Simulation summary

Task: estimate the DFT-HSE06 result for Cr4 Ga1 (space group #87).
Answer: lowest optical phonon at the zone centre (negative if imaginary) 210.4 cm⁻¹

Task: estimate the DFT-r2SCAN result for Co2 Ge2 Ni1 (space group #160) (under 8 GPa).
Answer: change in volume -4.074 %

Task: estimate the SOGGA result for MgGeN2 (space group R-3m).
Answer: lowest optical phonon at the zone centre (negative if imaginary) 119.0 cm⁻¹

Q: What does DFT-r2SCAN give for C1 Ga2 Ti6 (space group #123) (+2% uniaxial strain parallel to [001])?
A: The volume is 15.2 Å³ per atom.

Task: estimate the HSE06+D3 result for YClBr2 (space group C2/m) (+2.25% biaxial strain in the (001) plane).
Answer: lowest optical phonon at the zone centre (negative if imaginary) 36.92 cm⁻¹

Task: estimate the DFT-r2SCAN result for Au1 Ca1 Mg1 Si2 (space group #119) (remark: without LO-TO splitting).
Answer: top optical phonon 458 cm⁻¹

Task: estimate the DFT-r2SCAN result for ordered CuGa<sub>0.5</sub>Al<sub>0.5</sub>O<sub>2</sub> (space group #164).
Answer: energy of formation -1.93 eV per atom

Task: estimate the PBEsol+DMFT result for Nb1 S2 (space group #166).
Answer: largest lasting moment of a d shell in the paramagnet 0.154 μB, largest instantaneous moment of a d shell 1.676 μB and mass enhancement of the quasiparticles 1.117

Task: estimate the vdW-DF2 result for Mo2 N3 Ta1 (space group #38).
Answer: volume 11.2 Å³ per atom

Task: estimate the DFT-HSE06 result for Ba1 Bi1 Nb1 O6 (space group #149).
Answer: computed smallest direct gap 2.981 eV, shear modulus (Hill average) 32.39 GPa, Young's modulus (Hill average) 85.95 GPa, elastic constant C11 182.2 GPa, elastic constant C12 103.6 GPa and elastic constant C13 44.10 GPa

Task: estimate the AM05 result for ordered Sr<sub>0.5</sub>Ca<sub>0.5</sub>LaPd<sub>2</sub>As<sub>2</sub> (space group #12).
Answer: density of states within about 0.4 eV of the Fermi level 0.379 states/eV per atom

Q: What does DFT-PBEsol give for Ga4AlAsBi4 (space group R3m) (remark: without LO-TO splitting)?
A: The top optical phonon is 287 cm⁻¹.